K2CoIO6 (R3) | r2SCAN+rVV10 | net magnetization: 0.00 μ_B/atom
chalcopyrite ZnSnAs2 (I-42d) | r2SCAN meta-GGA | net magnetization: 0.00 μ_B/atom
NaSrMoN3 (Cc) | BEEF-vdW | net magnetization: 0.00 μ_B/atom
La2SnS4 (I-42d) | r2SCAN meta-GGA | net magnetization: 0.00 μ_B/atom
K2PdTe (Cmcm) | r2SCAN+rVV10 | net magnetization: 0.00 μ_B/atom
Na3ScCl6 (R-3) | r2SCAN meta-GGA | net magnetization: 0.00 μ_B/atom
Hg2InNbF6 (R-3m) | r2SCAN+rVV10 | net magnetization: 0.00 μ_B/atom
Mg2ZrS4 (Cmmm) | DFT-LDA | net magnetization: 0.00 μ_B/atom
Li3Pt2Bi2 (I-42d) | r2SCAN meta-GGA | net magnetization: 0.00 μ_B/atom
LaGaO3 (P4/mbm) | r2SCAN meta-GGA | net magnetization: 0.00 μ_B/atom
ordered Hf0.5Ti0.5C (R-3m) | r2SCAN meta-GGA | net magnetization: 0.00 μ_B/atom
TiGe2O6 (P-31m) | r2SCAN+rVV10 | net magnetization: 0.00 μ_B/atom
Ca3SnN (Pnma) | r2SCAN+rVV10 | net magnetization: 0.00 μ_B/atom
ZnGeP2 (Pmc21) | r2SCAN meta-GGA | net magnetization: 0.00 μ_B/atom
LiCa2Si3 (Fmmm) | r2SCAN meta-GGA | net magnetization: 0.00 μ_B/atom
V14RuAs (Pm-3m) | r2SCAN meta-GGA | net magnetization: 0.00 μ_B/atom